Within r2SCAN-D4/SMD//B3LYP-D4, aqueous-phase scission of the aluminum–phosphorus bond in AlCl2(H2O)-PH2 (a molecular model for AlP) by HCl (microsolvated by 3 additional H2O, c(preassociated etchant) = 1 mol/L, entering ligand first adds to the metal center) (remark: this method missed its lab check; includes the metal's uptake of water; the metal may hold too few waters) is found to have a Gibbs energy of the reactant complex relative to the separated reactants (25 °C) of 0.7 kJ/mol, a Gibbs energy of the first transition state relative to the separated reactants (H transfer, 25 °C) of 4.7 kJ/mol, a Gibbs energy of the first intermediate relative to the separated reactants (with the bond whole and no new group other than water on the metal, 25 °C) of -94.4 kJ/mol, a Gibbs energy of the second transition state relative to the separated reactants (Al-Cl forms, 25 °C) of -40.8 kJ/mol, a Gibbs energy of the second intermediate relative to the separated reactants (with the bond whole and a new group other than water on the metal, 25 °C) of -68.6 kJ/mol and a Gibbs energy of the third transition state relative to the separated reactants (Al-P breaks, 25 °C) of -64.7 kJ/mol.
diffusion of the interstitial Al along the Σ5 (310)[001] symmetric tilt grain boundary in rock-salt TiN was studied in RPBE (remark: not checked against measurements), where its segregation energy from the same defect in bulk TiN (negative if bound) equals -6.16 eV.
Within RPBE at r2SCAN's lattice, an aluminum-for-silicon substitution neighboring a carbon-for-nitrogen substitution in sinoite (Si2N2O) (charge 0, C1 symmetry, local vibrational mode: the only one, in a phonon gap) (remark: its lab check passed, but had no case like this) is found to have a harmonic wavenumber of 845 cm-1.
The reaction Pb* + 2 F* + 2 Si(CH3)3(OCH3)(g) → Pb vacancy + Pb(OCH3)2(g) + 2 SiF(CH3)3(g) at a top Pb atom (originally bonded to 7 F) on β-PbF2 (111) surface (1.35 nm^2 surface supercell) was studied in HSE06-D3(BJ)//r2SCAN+rVV10 (remark: r2SCAN+rVV10 missed its lab check on which materials etch; may include a rearrangement of the surface; the vacancy's form may be peculiar to r2SCAN+rVV10), where its overall reaction energy per atom removed equals 3.15 eV.
A Ga atom (bonded to 4 O; 2.70 Å from the defect) at an O vacancy (charge 0; the missing O was bonded to 2 In, 1 Ga and 1 Zn; nearest metals Zn at 1.4 Å, In at 1.8 Å, In at 2.3 Å, Ga at 2.7 Å and Ga at 3.8 Å) in amorphous multicomponent oxide with In, Ga and Zn cations in a mole ratio of 2:3:1 was studied in LAK on r2SCAN geometries (remark: such values missed their lab check; a learned potential made the glass), where its quadrupole coupling C_Q of ⁷¹Ga equals 14.1 MHz.
An N atom (in H3N2; bonded to H and N, and to 2 Cu of the surface) of the adsorbed product of the step N2H4 → NHNH2* + H* (N2H4 dissociates at a bond to H) on bare Cu(110) surface (areal coverage of 0.93 per square nanometer) was studied in PBEsol ΔSCF on r2SCAN+rVV10 geometries (remark: not checked against measurements; the product may have lower forms), where its core-level N 1s binding-energy shift (relative to N bonded to 2 H and N in gaseous N2H4, after adding the adsorbate-free surface's work function) equals -2.53 eV.
Within r2SCAN+rVV10, perovskite BaTiO3 with 3 Y for Ba and 3 Al for Ti in 8 formula units (one quasi-random cell, stress-free, space group P1) (remark: not checked against measurements) is found to have an effective coordination number of Y of 8.5, a largest displacement of Y from its ideal site of 0.38 Å, a mean bond length of Ti of 1.952 Å, a shortest bond of Ti of 1.851 Å, an effective coordination number of Ti of 5.7 and a largest displacement of Ti from its ideal site of 0.16 Å.
the aqueous cleavage of the B-O bond of BF2-OSi(OH)3 (a cluster model of borosilicate glass) by H3PO4 with H3O⁺ (3 further explicit waters, etchant at 1 mol/L, its parts already together, associative path) was studied in ωB97M-V/SMD//B3LYP-D4 (remark: this method missed its lab check), where its Gibbs energy of the reactant complex relative to the separated reactants (25 °C) equals 17.7 kJ/mol, its Gibbs energy of the first transition state relative to the separated reactants (B-O forms and H transfer, 25 °C) equals 30.8 kJ/mol, its Gibbs energy of the first intermediate relative to the separated reactants (adduct, 25 °C) equals -13.0 kJ/mol, its Gibbs energy of the second transition state relative to the separated reactants (H transfer, 25 °C) equals 5.5 kJ/mol, its Gibbs energy of the second intermediate relative to the separated reactants (adduct, 25 °C) equals -1.7 kJ/mol and its Gibbs energy of the third transition state relative to the separated reactants (B-O breaks, 25 °C) equals 38.5 kJ/mol.
Within GGA-PBEsol, perovskite BaTiO3 with 1 Ta for Ti and 1 N for O in 8 formula units (lowest arrangement found, stress-free, space group Cm, pseudocubic axes a ≤ b ≤ c) (remark: not checked against measurements) is found to have a lattice constant a of 3.994 Å, a lattice constant b of 3.994 Å, a lattice constant c of 4.031 Å, a volume per formula unit of 64.30 Å³, a mean bond angle at the anions that join octahedra of 172.7 degrees and a largest deviation of a cell angle from 90° of 0.1 degrees.
Within transition-state theory on r2SCAN+rVV10, one adsorbed F atom on an Ag(110) substrate (remark: this method missed its lab check on barriers; only a scale, as the barrier is under 3 kT) is found to have a rate per path of hopping in the easiest direction (25 °C) of 1.4e+12 s⁻¹, a rate per path of hopping in the easiest direction (100 °C) of 1.8e+12 s⁻¹, a rate per path of hopping in the easiest direction (250 °C) of 2.4e+12 s⁻¹ and a rate per path of hopping in the easiest direction (400 °C) of 2.8e+12 s⁻¹.
Within LAK on r2SCAN geometries, the F-43m phase of SiGe with V-for-Si substitution at 6.25% of the Si positions (doping level 1.5×10²¹ cm⁻³) (ordered alloy, periodic dopants in charge state q = 0, undoped lattice parameters from r2SCAN, w/o SOC) (remark: not checked against measurements) is found to have a shift on doping of the lowest level into which the conduction band edge splits (majority spin) of 0.030 eV, a spectral weight of the lowest level into which the conduction band edge splits (majority spin) of 57 %, a shift on doping of the second-lowest level into which the conduction band edge splits (majority spin) of 0.493 eV and a spectral weight of the second-lowest level into which the conduction band edge splits (majority spin) of 31 %.
Within dielectric-dependent r2SCAN hybrid on r2SCAN geometries, Be on Si's site at the Si core of the basal 30° Shockley partial in SiC [P63mc] (4H polytype, Burgers vector 1/3⟨1-100⟩, line along ⟨11-20⟩, glide plane (0001), core structure: glide set, with its core atoms paired along the line, one defect per 12.3 Å of line) (remark: the same calculation in r2SCAN missed its lab check in Si) is found to have a binding energy to the dislocation (positive if they attract, Fermi level at mid-gap, charge 0 at the core and -2 in the bulk) of 2.08 eV.
Within HSE, B on Al's site next to C on N's site in wurtzite AlN [P63mc] (charge 0, spin 1/2, about C1 symmetry, nucleus: C with 1 B at 1.65 Å and 3 Al at 2.00 to 2.10 Å, part of the defect and with the most spin) is found to have an isotropic ¹³C hyperfine coupling a of 33.7 MHz, an axial ¹³C hyperfine coupling b (A∥ = a + 2b) of 55.7 MHz, a net spin on the atom (in its Voronoi cell) of 0.621 electrons, a net s spin on the atom (in its PAW sphere) of 0.016 electrons and a net p spin on the atom (in its PAW sphere) of 0.312 electrons.
Within TASK, near-interface oxygen vacancy in a-La2O3/a-HfO2 (at a depth of 1.2 Å in amorphous La2O3 from interface 1, with 1 Hf and 3 La nearest neighbors) (remark: one site in one model; shallow levels aren't counted; includes a wider rearrangement of the stack; a lower structure may be missing) is found to have a stable charge with the Fermi level at the VBM of amorphous La2O3 of 2 e and a stable charge with the Fermi level at the CBM of amorphous La2O3 of -2 e.
tetragonal (P42/nmc) Hf0.5Zr0.5O2 with Al on 3.12% of the cation sites and H on 1.56% of the anion sites (stress-free, one quasi-random Zr16Hf15AlO63H cell) was studied in HSE06 on r2SCAN+rVV10 geometries (remark: the same calculation in r2SCAN+rVV10 missed its lab check), where its energy relative to the polar Pca21 phase equals 38.1 meV per formula unit.
A C atom (bonded to 2 H and O, and to Si of the surface) of intact adsorbed HCHO on bare NiSi(010), in the setting Pnma, whose b is the shortest axis (coverage 0.89 per nm²) was studied in PBEsol ΔSCF on r2SCAN+rVV10 geometries (remark: its lab check passed, but had no case like this; the thin slab distorts; the surface is metastable, as it has a lower form), where its core-level C 1s binding energy (from the Fermi level, calibrated to one measured line) equals 285.11 eV.
The reaction Si-H* + SiH3(NMe2) → Si-SiH3* + HNMe2 (ligand exchange on a hydrogen-ended surface) on Si(100)-(2×1), with one H on each dimer atom (1.18 nm² cell) was studied in HSE06-D3(BJ)//r2SCAN+rVV10 with a CCSD(T) cluster correction (remark: not checked against measurements), where its activation barrier (from the adsorbed state) equals 1.03 eV, its transition-state energy (relative to the separated reactants) equals 0.57 eV, its reverse barrier (from the adsorbed products) equals 0.78 eV and its overall barrier (largest rise from any state to a later one, desorption included) equals 1.03 eV.
A nitrogen-for-oxygen substitution neighboring an interstitial lithium atom in baddeleyite-type HfO2 (charge +1, spin 1/2, on the O site with 3 Hf at a mean 2.08 Å, about C1 symmetry, nucleus: N with 1 Li at 2.11 Å and 3 Hf at 2.14 to 2.22 Å, part of the defect and with the most spin) was studied in HSE (remark: this charge is never the stable one), where its net p spin on the atom (in its PAW sphere) equals 0.523 electrons.
Within r2SCAN+rVV10, the band of the Si-O stretch of OH bonded to Si (the lower in wavenumber of 2 such; one mode per cell) at the reacting site after the step Zn-O-H* + HfCl4 → Zn-O-HfCl3* + HCl (earlier: ZnMe2 binds at O-H and loses Me as CH4, then H2O replaces the grafted group's Me with OH, releasing CH4) on hydroxylated α-cristobalite SiO2(101) (single silanols, 4.9 OH/nm²) (supercell cross-section 1.6 nm²) (remark: the product may have lower forms) is found to have a mean length of the stretching bonds of 1.646 Å, a Cartesian force constant between the bond's two atoms (along the bond) of 23.5 eV/Å² and a share of the named motion in the band of 69 %.
the reaction CNH2* → NH2* + C* on Mo/Si-terminated tetragonal MoSi2(110) was studied in harmonic transition-state theory on r2SCAN+rVV10//rev-vdW-DF2 (remark: the same calculation in rev-vdW-DF2 missed its lab check on barriers), where its log10 of the forward rate constant in s⁻¹ (200 °C) equals -0.4, its log10 of the forward rate constant in s⁻¹ (300 °C) equals 2.1, its log10 of the forward rate constant in s⁻¹ (400 °C) equals 3.9 and its log10 of the backward rate constant in s⁻¹ (300 °C, per site at unit coverages) equals -1.1.
C2/m β-Ga2O3 with 4.17% Se-for-Ga substitution (1.6×10²¹ dopants per cm³) (ordered neutral dopants, site CN = 4 (O neighbors), undoped-host lattice (r2SCAN), site sym. m, w/o SOC) was studied in r²SCAN (remark: not checked against measurements; another form is close in energy, and other methods may prefer it), where its band velocity relative to the undoped band's (corrected for the array's band folding, conduction band, at the level that one electron per dopant would reach) equals 0.78, its spectral weight kept by the unfolded band (conduction band, at the level that one electron per dopant would reach) equals 60 %, its share of the band on Se (conduction band, at the level that one electron per dopant would reach) equals 14 % and its share of the band on the replaced atom before doping (conduction band, at the level that one electron per dopant would reach) equals 2.0 %.
An H atom (of a hydroxyl; nearest O at 0.968 and 2.46 Å; its O has In at 2.10 Å (which has 6 O), Zn at 2.11 Å (4 O), Zn at 2.43 Å (5 O)) at interstitial H (charge +1; as a hydroxyl; nearest metals Zn at 2.5 Å, In at 2.6 Å, Zn at 2.6 Å, Zn at 2.6 Å and In at 3.0 Å) in a-In-Zn-O (cation ratio In:Zn = 1:2) was studied in LAK on r2SCAN geometries (remark: such values missed their lab check, which had only other elements; a learned potential made the glass; includes a lasting rearrangement of the glass), where its quadrupole coupling C_Q of ²H equals 0.299 MHz and its field-gradient asymmetry η equals 0.04.
aqueous-phase scission of the silicon–oxygen bond in Si(OSiH3)F2-OSiH3 (a molecular model for SiO2) by the F⁻ ion (3 extra explicit H2O, [etchant] = 1 M, associative alternative to the lowest pathway found) was studied in PBE0-D3(BJ)/SMD//B3LYP-D4 (remark: this method missed its lab check), where its Gibbs energy barrier at 25 °C (largest rise from the reactants or any minimum reached first) equals 52.7 kJ/mol.
Within RPBE, Cl substituting for Ni at the coincidence interface of Si-terminated NiSi2(111) with O-terminated α-quartz SiO2(0001) (one solute atom per 0.88 nm², matched at 7:4 surface cells, rotated by 19.1°, SiO2 strained by 2.4% and 2.4%) (remark: the same calculation in r2SCAN missed its lab check; an idealized interface, with no sites tried inside the SiO2; the partner has distorted; a lower, rearranged form isn't counted; the conductor would break within itself first; the bare oxygen-rich face may have a lower form) is found to have a Rice-Wang change in the work of separation per solute atom (negative if embrittling) (solute on the NiSi2 fracture surface) of -1.42 eV.
A Si atom (bonded to H and 3 N, and to O of the surface) of intact adsorbed SiH(NMe2)3 on bare monoclinic ZrO2(-111) (coverage 0.75 per nm²) was studied in r2SCAN ΔSCF on r2SCAN+rVV10 geometries (remark: its lab check passed, but had no case like this), where its core-level Si 2p3/2 binding energy (from the vacuum level of the adsorbate-free surface, calibrated to one measured line) equals 105.94 eV.
4H-SiC (P63mc) with Tl on 2.78% of the Si sites (1.3×10²¹ cm⁻³) (periodic array of neutral dopants, site beside 4 C (hexagonal), at the undoped r2SCAN lattice, site symmetry 3m, no spin-orbit coupling) was studied in HSE06 on r2SCAN geometries (remark: not checked against measurements; another form is close in energy, and other methods may prefer it; the valence band edge is ill-defined), where its shift on doping of the lowest level into which the valence band edge splits (majority spin) equals -0.284 eV, its spectral weight of the lowest level into which the valence band edge splits (majority spin) equals 39 %, its shift on doping of the second-lowest level into which the valence band edge splits (majority spin) equals 0.186 eV and its spectral weight of the second-lowest level into which the valence band edge splits (majority spin) equals 56 %.
F on N's site next to S on N's site in wurtzite GaN [P63mc] (in its lowest form at each charge) was studied in DD-r2SCAN (remark: the pair may not be bound; not checked against measurements), where its lowest principal value of the elastic dipole (positive if it expands the crystal) (charge +3, Fermi level at the valence band top) equals 18.6 eV, its middle principal value of the elastic dipole (positive if it expands the crystal) (charge +3, Fermi level at the valence band top) equals 29.8 eV and its highest principal value of the elastic dipole (positive if it expands the crystal) (charge +3, Fermi level at the valence band top) equals 30.0 eV.
Ag(i) diffusion in cubic Sc2O3 (path: the lowest for long-range travel, charge +1) was studied in HSE (remark: not checked against measurements), where its migration barrier equals 1.23 eV.
Within r²SCAN, a Ga atom (bonded to 4 O; 3.77 Å from the defect) at an O vacancy (charge +2; the missing O was bonded to 3 Ga; nearest metals Ga at 1.8 Å, Ga at 2.4 Å, Ga at 2.6 Å, Ga at 2.9 Å and Ga at 3.3 Å) in amorphous Ga-Zn oxide (Ga:Zn = 5:1) (remark: not checked against measurements; a learned potential made the glass; includes a lasting rearrangement of the glass; without the cell's charged background, about 0.2 eV higher per unit of positive charge; with the core hole its sign may differ) is found to have an initial-state Ga 1s binding-energy shift (relative to its element's mean in the defect-free film) of 0.01 eV and an initial-state Ga 1s binding-energy shift (relative to the same atom without the defect) of -0.23 eV.
Within r2SCAN molecular dynamics, the recoil ejection of Cl from the surface of MgO(100) with each replaced O exchanged for 2 Cl, 0.7 per nm², starting from the bare surface (5.393 eV Cl recoil perpendicular to and away from the surface, outermost site, 2 Cl–Mg surface bonds, cell area 1.41 nm², 0 K, one run) is found to have a kinetic energy of the Cl along the normal (at 9.72 fs) of 4.98 eV, a kinetic energy of the Cl along the normal (at 20.41 fs) of 4.30 eV, a kinetic energy of the Cl along the normal (at 29.93 fs) of 3.84 eV and a kinetic energy of the Cl along the normal (at 42.03 fs) of 3.44 eV.
Within r²SCAN, an In atom (bonded to 5 O; 3.54 Å from the defect) at an O vacancy with one H 4.0 Å away (charge -1; as H on metal; the missing O was bonded to 1 In, 1 Ga and 1 Zn; the metals nearest to the vacant site are Ga at 1.4 Å, In at 1.7 Å, Zn at 2.2 Å, Zn at 3.3 Å and In at 3.5 Å) in amorphous InGaZnO4 (a-InGaZnO4) (remark: such values missed their lab check, which had only other elements; a learned potential made the glass; metals trap two of the electrons, and in HSE06 such forms are almost never as stable as charge +1) is found to have a quadrupole coupling C_Q of ¹¹⁵In of -186 MHz and a field-gradient asymmetry η of 0.59.
An aluminum-for-indium substitution neighboring a nitrogen-for-oxygen substitution in bixbyite In2O3 [Ia-3] (charge +2, spin 1/2, on the In site with 6 O at a mean 2.19 Å, about C1 symmetry, nucleus: In with 6 O at 2.10 to 2.28 Å, 3.18 Å from the atom with the most spin) was studied in HSE (remark: the isotropic part lacks core polarization), where its principal ¹¹⁵In hyperfine value (smallest in size) equals 40.5 MHz, its principal ¹¹⁵In hyperfine value (middle in size) equals 40.7 MHz and its principal ¹¹⁵In hyperfine value (largest in size) equals 54.1 MHz.